DFT results

With ωB97M-V//ωB97X-D3(BJ), we obtain for the gas-phase ion-pair formation e⁻ + InH → In⁺ + H⁻ + e⁻ (remark: not checked against measurements) a reaction threshold energy from thermochemistry at 0 K of 7.48 eV.

With harmonic transition-state theory on optB88-vdW//rev-vdW-DF2, we obtain for the elementary step Nb(CH3)* → Nb* + CH3* on the Si-terminated NbSi2(10-12) slab (remark: the same calculation in rev-vdW-DF2 missed its lab check on barriers; the surface itself rearranges; the saddle has no imaginary mode on a rigid slab; an earlier saddle may be higher; the saddle is mainly another motion than the bond's breaking) a lg(k_rev/s⁻¹) at 300 °C, site-normalised, unit coverages of 8.2.

With B3LYP-D4/C-PCM, we obtain for the third transition state in the aqueous cleavage of the Si-C bond of Si(OH)3-C(SiH3)3 (a cluster model of SiC or SiCO) by HF (3 further explicit waters, etchant at 1 mol/L, associative path; at this point: 3 H transfers) a Si–C_LG distance (LG: leaving group) of 4.888 Å and an imaginary-mode frequency ν_i (magnitude) of 114 1/cm.

Calculations on Si–Si bond breaking by HF attack on SiH(OH)2-SiH3 in water (cluster model for Si) (3 further explicit waters, etchant at 1 mol/L, associative path) with ωB97M-V/SMD//B3LYP-D4 (remark: this method missed its lab check; the change with temperature is unreliable) yield a maximum Gibbs energy rise from the reactants or any minimum to a later transition state at 80 °C of 77.6 kJ/mol and a base-10 logarithm of the per-bond Eyring rate in s⁻¹ at 80 °C and an etchant concentration of 1 mol L⁻¹ of 1.4.

With DFT (LDA), we obtain for silicon-doped Hf0.5Zr0.5O2, monoclinic P21/c polymorph, 6.25% cation-site doping (clamped to the polar phase's (001) plane at -2% biaxial strain, in its own lowest orientation, one quasi-random Hf15Zr15Si2O64 cell) (remark: not checked against measurements; the monoclinic phase is strongly distorted) a shortest edge length of the pseudo-cubic unit cell of 4.880 Å, a middle pseudocubic lattice parameter of 5.122 Å and a pseudocubic long-axis length of 5.352 Å.

Calculations on the gas-phase dissociation Ta(O)H(OiPr)2 → TaH(OiPr)2 + O with r2SCAN-D4//ωB97X-D3(BJ) (remark: not checked against measurements; a ground state's spin is unsure) yield an energy required to break the bond at T = 0 K of 8.53 eV.

Calculations on Pca2_1 Hf0.5Zr0.5O2:W with 6.25% W and 3.12% charge-compensating vacancies, both on the cation sublattice (stress-free, one quasi-random Zr15Hf14W2O64 cell, uniform polarization reversal with the polar and spacer layers swapping roles) with DFT (r2SCAN) (remark: not checked against measurements; another path to the same state is lower) yield a switching barrier E_b of 60.4 meV per formula unit.

Calculations on the Ga_Zn–N_O complex in wurtzite ZnO (P6_3mc) (charge 0, atom: N with 1 Ga at 1.84 Å and 3 Zn at 1.94 to 1.95 Å, part of the defect) with HSE06 ΔSCF on r2SCAN geometries (remark: such values missed their lab check) yield a N 1s XPS chemical shift vs. N on the O site (q = -1) of 1.11 eV.

With HSE06 on r2SCAN geometries, we obtain for an O atom (bonded to 1 In and 3 Zn; 2.77 Å from the defect) at an O vacancy holding one H (charge +1; as H on metal; the missing O was bonded to 1 Ga and 3 Zn; nearest metals Ga at 1.7 Å, Zn at 1.9 Å, Zn at 2.5 Å, Zn at 2.6 Å and Zn at 3.2 Å) in amorphous phase of In-Ga-Zn-O with 1:1:4 cation stoichiometry (remark: such values missed their lab check; a learned potential made the glass; includes a lasting rearrangement of the glass) a ¹⁷O QCC (C_Q) of -2.77 MHz.

Calculations on an O atom (bonded to 1 Si at 1.61 Å and 1 Hf at 1.93 Å with an angle of 169°; 0.7 Å into the amorphous HfSiO4 from the interface) in a stack of HfSiO4 on Si(001) with r2SCAN ΔSCF on HSE06 geometries (remark: atoms' shifts narrowly missed their lab check; one small model of the interface) yield an O 1s XPS peak shift towards higher binding energy from the average position inside the amorphous HfSiO4 of -0.79 eV.

With ωB97M-V//ωB97X-D3(BJ), we obtain for gaseous Si(SH)2 (name: bis(sulfanyl)silicon) a Si 3p weight in the excess-electron MO of the relaxed anion of 81 %, a S 3p weight in the excess-electron MO of the relaxed anion of 11 % and a √⟨r²⟩ of the excess-electron orbital at the anion's equilibrium structure of 2.0 Å.

With B2GP-PLYP-D3(BJ)//ωB97X-D3(BJ), we obtain for the electron-induced heterolytic cleavage MgHCl → MgCl⁺ + H⁻ in the gas phase (remark: not checked against measurements) a reaction threshold energy from thermochemistry at 0 K of 10.07 eV.

With DFT (PBEsol), we obtain for the Σ59 (7-13)[11-2] symmetric tilt grain boundary in rock-salt TiC (remark: not checked against measurements) a GB energy of 2.382 J m⁻².

With DFT (LDA), we obtain for anatase SnO2 (stress-free, space group I41/amd, the ideal anatase cell's axes a ≤ b) (remark: the same calculation in r2SCAN+rVV10 missed its lab check) an ω_soft (E ∥ a) of 247 1/cm, a frequency of the b-polarised soft phonon of 247 1/cm, a soft phonon frequency for polarization along c of 443 1/cm, a soft-mode fraction of the ionic dielectric constant along a of 0.62, a proportion of the ionic dielectric response along b arising from the soft phonon of 0.62 and a fraction of the c-axis ionic permittivity due to the soft mode of 1.

With r2SCAN+rVV10, we obtain for the reaction AlI2* + F* → AlFI2(g) at the added Al atom (originally bonded to 5 F) on AlF3/α-AlF3(01-12) with one AlF3 unit added (1.92 nm² cell) (remark: not checked against measurements; a state may be metastable) an etch product desorption energy of 3.02 eV.

Calculations on Ti(OEt)4 adsorbed on α-cristobalite SiO2(101) with 4.9 single silanols per nm² (coverage 0.61 per nm², intact) with HSE06-D3//r2SCAN+rVV10 (remark: the same calculation in r2SCAN+rVV10 missed its lab check; counts from the monomer, though the vapour can be largely dimers) yield an adsorption energy (negative if bound) of -1.41 eV.

Calculations on an O vacancy near the interface of amorphous HfO2 on amorphous InGa3Zn2O8 (5.8 Å into the amorphous HfO2 from interface 1, total charge +2, reaction: H in the O vacancy + H on a nearby anion → the vacancy + H2) with hybrid DFT (HSE06) (remark: one path at one site in one model; not checked against measurements) yield an activation barrier in the forward direction of 0.73 eV, a barrier height for the reverse reaction of 0.37 eV and a reaction energy ΔE_r (E_FS − E_IS) of 0.37 eV.

Calculations on vacancy-mediated migration of Co in RuTi (Pm-3m) (on Ru's site, paired with a vacancy of Ru) with RPBE on r2SCAN geometries (remark: the same calculation in r2SCAN missed its lab check; an upper bound) yield a Q at fixed vacancy concentration of 3.79 eV.

With hybrid DFT (HSE06), we obtain for N on O's site in amorphous In-Ga-Zn oxide (In:Ga:Zn = 4:1:1) (at an O site originally bonded to In at 2.11 Å, In at 2.11 Å, In at 2.11 Å) (remark: a learned potential made the glass; not checked against measurements, and a related check on crystals missed; a single hole may be bound too weakly; one site in one model; may include the glass's own relaxation) a defect correlation energy U_eff of 0.46 eV.

Calculations on the band of the scissor of NH2 bonded to Si (2 modes per cell) at the reacting site before the step N-H* + SiMe2(NMe2)2 → N-SiMe2(NMe2)* + HNMe2 on β-Si3N4(0001) with 6.0 NH2/nm² and 6.0 NH/nm² (1.5 nm² cell) with DFT (PBEsol) (remark: not checked against measurements) yield an IR intensity per cell with the field normal to the surface of 59 km/mol.

With PBEsol + Landauer transport, we obtain for RuAl (CsCl structure) Σ3 (112)[1-10] STGB containing Mo substituted for Ru (4.59 solute atoms per nm²) (remark: the same calculation in r2SCAN missed its lab check on pure metals' clean boundaries; the solute changed the boundary's structure; may not be converged) a RA_doped − RA_clean of 0.704 fΩ m², a specific resistance of 1.33 fΩ m², an average electron reflection coefficient of 64.5 % and an area-normalized Landauer conductance of 0.4862 ×10¹⁵ S/m².

With HSE06 on r2SCAN geometries (VASP), we obtain for substitutional B solute on the Si site at a coherent (111) twin boundary in Si (Fd-3m) (charge -1, relative to its site in the bulk) (remark: not checked against measurements) a site energy at 1.2 Å from the fault center (hexagonal stacking) of 0.044 eV, a site energy at 2.0 Å from the fault center (cubic stacking) of 0.010 eV and a site energy at 5.1 Å from the fault center (cubic stacking) of -0.003 eV.

With DFT (r2SCAN), we obtain for the H_i–P_Cu defect pair in Cu (Fm-3m) (108-site supercell, 4.01 Å apart, sharing 1 host neighbour, H beside 6 Cu) a P off-site displacement of 0.02 Å.

Calculations on CF4 on the bare (111) surface of bixbyite In2O3 (coverage 0.56 per nm², intact) with r2SCAN+rVV10 yield a closest-contact distance between adsorbate F and surface In atoms not bonded to each other of 2.87 Å and a largest Δd(C-F) on adsorption of -0.015 Å.

Calculations on a •N≡Ga2Al center near the Si3N4 interface with polar Al0.25Ga0.75N surfaces (0.8 Å into the Al0.25Ga0.75N from interface 2, the N face, (000-1), of Al0.25Ga0.75N against Si3N4, total charge 0, reaction: N• + H2 → N-H + H) with RPBE + transition-state theory with a kT/h prefactor (remark: one path at one site in one model; the released atom ends up bonded, not free; more than one step, with one saddle converged; not checked against measurements) yield a decadic logarithm of the forward rate constant in 1/s, corrected for zero-point energy, at 125 °C of 9.7, a decadic logarithm of the forward rate constant in 1/s, corrected for zero-point energy, at 400 °C of 11.2, a log10 k_−1 (k_−1 in s⁻¹, reverse step, ZPE-corrected) at 125 °C of 4.0 and a log10 k_−1 (k_−1 in s⁻¹, reverse step, ZPE-corrected) at 400 °C of 7.9.

Calculations on an adatom of O on free-standing monolayer WS2 (2H) under 2% biaxial tension with rev-vdW-DF2 (remark: not checked against measurements) yield a binding energy of the free neutral atom to the sheet (positive if bound) of 3.55 eV.

With DD-RSH-CAM, we obtain for the Gd_C defect in 4H-SiC (on the 2a site with 4 Si neighbours at a mean 1.89 Å) a Gd–C nearest-neighbour bond length for charge +5 of 2.52 Å, a Gd off-site displacement, q = +5 of 0.99 Å, a Gd–C nearest-neighbour bond length for charge +4 of 2.50 Å, a Gd off-site displacement, q = +4 of 0.98 Å, a Gd–Si nearest-neighbour bond length for charge +3 of 2.36 Å and a Gd off-site displacement, q = +3 of 1.00 Å.

With r2SCAN with semicore states, we obtain for a Ga atom (bonded to 4 O at 1.82 to 1.97 Å) in Ga2O3 (amorphous) (defect-free, quenched sample 2) (remark: such values missed their lab check; a learned potential made the glass) a ⁷¹Ga NMR quadrupolar coupling parameter C_Q of 25.8 MHz.

With RPBE//rev-vdW-DF2, we obtain for CH2* → CH* + H* on Si-terminated CoSi2(111) with 16.1 Si/nm² preadsorbed (1.12 nm² cell) (remark: not checked against measurements) an energy of reaction with all species adsorbed separately of 0.70 eV.

With scalar-relativistic r2SCAN, we obtain for an isolated pair of neutral Na and Ir atoms (lowest electronic state found, spin-unrestricted) (remark: spin-contaminated, so the true ground state's may differ) a N↑ − N↓ at 0.7 Å separation of 0.00, a N↑ − N↓ at 0.8 Å separation of 0.00 and a N↑ − N↓ at 0.9 Å separation of 0.00.

Calculations on HBr on the fluorinated rutile TiO2(110) surface carrying 5.2 terminal and 5.2 bridging F atoms per nm² (coverage 0.87 per nm², intact) with r2SCAN+rVV10 (remark: the surface is metastable, as it has a lower form) yield an adsorption-induced deformation energy of the surface of 0.01 eV, a distortion energy of the adsorbate, E_dist,ads of 0.00 eV, an adsorbate-surface interaction energy relative to the deformed fragments of -0.23 eV, an adsorption energy contribution from nonlocal vdW correlation of -0.12 eV, a zero-point energy change upon adsorption (ΔZPE) of 0.03 eV and a maximum harmonic frequency of the adsorbate of 2597 1/cm.

With ωB97X-D3(BJ), we obtain for gaseous MoCl3(NEt2) (name: trichloro(diethylamido)molybdenum) a smallest molybdenum–chlorine internuclear separation (central atom to ligand) of 2.266 Å, a longest center-to-ligand Mo–Cl distance of 2.277 Å, a r(Mo-N) of 1.864 Å, a Cl-Mo-Cl bond angle (min.) of 99 deg, a largest Cl–Mo–Cl bond angle of 125 deg and a minimum bond angle θ(Cl–Mo–N) of 101 deg.